crystal  case  functional  remark  electrostatic potential step (vacuum above minus below) [mV]  interlayer shear mode of rigid layers [cm-1]  interlayer breathing mode of rigid layers [cm-1]
bilayer of GaSe-type GaInS2 (S-In-Ga-S from the bottom) on PtSe2 in AbC BccB stacking  sites lettered from the bottom, anions in capitals, strained to a common lattice  optB86b-vdW  not checked against measurements  348.0  13.4  27.4
parallel bilayer of CdI2-type ZnBr2 on GaSe in AbbA BcA stacking  sites lettered from the bottom, anions in capitals, strained to a common lattice  optB86b-vdW  not checked against measurements  65.3  13.2  26.8